Simulation summary

formula	space group	method	⟨dNN⟩ (Pd site, 8-fold coordination) [Å]
Sc5Pd	C2/m	DFT (r2SCAN)	2.836